{"formula": "monoclinic V5GaGe2", "sg": "#15", "case": "v_V^{0} (6-fold site), 32-site supercell, all Δμ = 0 relative to the elemental phases", "xc": "SevenNet-l3i5 (machine-learned potential)", "formation energy [eV]": 1.71}
{"formula": "Sr2GaTaO6", "sg": "Fm-3m", "case": "neutral Sr vacancy, 40-atom cell, from the pure elements", "xc": "BLYP", "remark": "doubtful: it includes the strain energy of another functional's geometry", "formation energy [eV]": 7.97}
{"formula": "hexagonal Ti4C2SbP", "sg": "#187", "case": "Sb_P^{0}, 32-site supercell, all Δμ = 0 relative to the elemental phases", "xc": "DFT-HSE06", "remark": "doubtful: it includes the strain energy of another functional's geometry", "formation energy [eV]": 2.27}
{"formula": "rhombohedral MgSc4PtCu2", "sg": "#166", "case": "V_Sc^{0} (8-fold site), 32-site supercell, all Δμ = 0 relative to the elemental phases", "xc": "DFT-HSE06", "remark": "doubtful: it includes the strain energy of another functional's geometry", "formation energy [eV]": 1.58}
{"formula": "triclinic TiSn4S9Se", "sg": "#1", "case": "V_S^{0} (site 5 of 9), 30-site supercell, all Δμ = 0 relative to the elemental phases", "xc": "PET-OMat-S+D3(BJ) (machine-learned potential)", "formation energy [eV]": 1.99}
{"formula": "tetragonal Sr2Cu4GeAs3", "sg": "#115", "case": "N_i^{0}, 30-site supercell, all Δμ = 0 relative to the elemental phases", "xc": "DFT-PBEsol", "formation energy [eV]": 0.92}
{"formula": "MgCdZn6S8", "sg": "P-42m", "case": "neutral Zn vacancy (site 3 of 3), 32-atom cell, from the pure elements", "xc": "MS2", "remark": "doubtful: it includes the strain energy of another functional's geometry", "formation energy [eV]": 4.22}
{"formula": "trigonal NbWSe3Te", "sg": "#156", "case": "V_Te^{0} (site 2 of 2), 48-site supercell, all Δμ = 0 relative to the elemental phases", "xc": "PET-MAD-S 1.6 (machine-learned potential)", "remark": "doubtful: it includes the strain energy of another functional's geometry", "formation energy [eV]": 2.20}
{"formula": "LaRhGa", "sg": "P4/nmm", "case": "neutral La vacancy, 24-atom cell, from the pure elements", "xc": "DFT-r2SCAN", "formation energy [eV]": 2.92}
{"formula": "tetragonal Y3Pd12Ag", "sg": "#123", "case": "V_Pd^{0} (site 1 of 5), 32-site supercell, all Δμ = 0 relative to the elemental phases", "xc": "r2SCAN+rVV10", "remark": "doubtful: it includes the strain energy of another functional's geometry", "formation energy [eV]": 1.82}
{"formula": "orthorhombic AlB2P2As", "sg": "#36", "case": "V_As^{0}, 72-site supercell, all Δμ = 0 relative to the elemental phases", "xc": "DFT-HSE06", "remark": "doubtful: it includes the strain energy of another functional's geometry", "formation energy [eV]": 3.76}
{"formula": "rhombohedral V2HfTa2C5", "sg": "#160", "case": "v_Hf^{0}, 40-site supercell, all Δμ = 0 relative to the elemental phases", "xc": "PET-OMat-S (machine-learned potential)", "formation energy [eV]": 5.71}
{"formula": "monoclinic In2Ga2PAs3", "sg": "#6", "case": "As_In^{0} (site 2 of 4), 32-site supercell, all Δμ = 0 relative to the elemental phases", "xc": "DFT (LDA)", "remark": "doubtful: it includes the strain energy of another functional's geometry", "formation energy [eV]": 1.56}
{"formula": "trigonal Ta4NbCN4", "sg": "#156", "case": "Ta_Nb^{0}, 40-site supercell, all Δμ = 0 relative to the elemental phases", "xc": "PET-MAD-S 1.6 (machine-learned potential)", "formation energy [eV]": -0.02}
{"formula": "Ba3CaMg2", "sg": "P4/mmm", "case": "neutral Ba vacancy (8-fold site), 24-atom cell, from the pure elements", "xc": "DFT-PBEsol", "formation energy [eV]": 1.51}
{"formula": "AgAu3Sn", "sg": "C2/c", "case": "neutral Sn vacancy, 30-atom cell, from the pure elements", "xc": "SG4", "remark": "doubtful: it includes the strain energy of another functional's geometry", "formation energy [eV]": 1.42}